[PBEsol] orthorhombic Ta2NbWRu2 in Cmmm, #65, uniaxially strained by +3% along [001], zero transverse strain: theoretical bandgap = 0.0 eV
[HSEsol] Ba4CuAg7 in Fmm2: theoretical bandgap = 0.0 eV
[HSE06] trigonal ordered VS1.5Te0.5 in P3m1, #156: theoretical bandgap = 0.0 eV
[HSE06] triclinic CsGaGeBrCl5 in P1, #1, lattice parameters set to RbGaGeBrCl5 values: theoretical bandgap = 4.0 eV
[HSE12] orthorhombic Cu3AsSe2S2 in Cmm2, #35: theoretical bandgap = 0.0 eV
[r²SCAN] Cd3Sn3S2Se4 in P-3m1, on the lattice of Pb3Sn3S2Se4 (remark: doubtful: the gap is so narrow that the bands may be crossed or inverted): theoretical bandgap = 0.1 eV
[PBEsol] HfGe2 in Cmcm, -4.5% biaxial strain in the (010) plane, other dimensions held: theoretical bandgap = 0.0 eV; vs experimental value: unstrained HfGe2 (Cmcm): band gap 0 eV (a metal, no gap)
[LDA] tetragonal RuCo2Al3 in P4/mmm, #123: theoretical bandgap = 0.0 eV
[r²SCAN] monoclinic MgP4 in P21/c, #14: theoretical bandgap = 0.8 eV
[r2SCAN+rVV10] tetragonal SrCa2LaNi in P4/mmm, #123: theoretical bandgap = 0.0 eV
[rev-vdW-DF2] Zr3PtS3Se5 in P3m1 (remark: doubtful: the gap is so narrow that the bands may be crossed or inverted): theoretical bandgap = 0.1 eV
[MN15-L] tetragonal Sr2AgAu4Sb3 in P-4m2, #115, lattice parameters set to Ba2AgAu4Sb3 values: theoretical bandgap = 0.0 eV
[PBEsol] trigonal Al3BAs3Sb in P3m1, #156, lattice parameters set to Al3BP3Sb values: theoretical bandgap = 0.0 eV
[r²SCAN] tetragonal MgRh2PdB in P4/mmm, #123: theoretical bandgap = 0.0 eV
[HSE06] monoclinic Ge2SnTe2S2 in Cm, #8: theoretical bandgap = 0.0 eV
[HSE06] orthorhombic BaAu2P4 in Fddd, #70, -1% (010) biaxial strain: theoretical bandgap = 0.7 eV
[GW (G0W0 from HSE06)] RbAlSe2 in I4/mcm: theoretical bandgap = 4.7 eV
[HSE06] CsRb2TlCl6 in R3: theoretical bandgap = 3.9 eV
[TASK] trigonal Ti2GeO6 in P-31m, #162: theoretical bandgap = 2.2 eV
[HISS] triclinic Pb3Zn3Te4Se2 in P1, #1: theoretical bandgap = 1.1 eV
[r2SCAN+SOC] tetragonal Mg2Zr3Cu in P4/mmm, #123: theoretical bandgap = 0.0 eV
[r²SCAN] AlSb in P42/mnm: theoretical bandgap = 1.1 eV; vs experimental value: AlSb (phase not stated): band gap 1.6 eV (indirect, approximate absorption edge, optical absorption)
[HSEsol] cubic Ti3Sn in Pm-3m, #221, [111] axis strained uniaxially by +0.5%: theoretical bandgap = 0.0 eV
[HSE06] cubic BaCaAgBi in F-43m, #216: theoretical bandgap = 0.2 eV
[HSEsol] RaSnCl5F in Cm: theoretical bandgap = 3.8 eV
[rVV10] triclinic PbGeCl2I2 in P-1, #2: theoretical bandgap = 2.2 eV
[HSE06] tetragonal ZrGe5Ta2C2 in I4/mmm, #139: theoretical bandgap = 0.0 eV
[B1WC] monoclinic Zr4Pt4PbGeSn2 in Cm, #8: theoretical bandgap = 1.6 eV
[RS-DDH+SOC] LaBiAl2O6 in Imm2: theoretical bandgap = 4.7 eV
[r²SCAN] Pd2CuZn6 in P-62m: theoretical bandgap = 0.0 eV
[HSE06] orthorhombic Sc2SnP in Cmcm, #63: theoretical bandgap = 0.0 eV
[HSE06] rhombohedral ordered Sn0.25Ge0.75 in R-3m, #166, [11-20] axis strained uniaxially by +1%: theoretical bandgap = 0.0 eV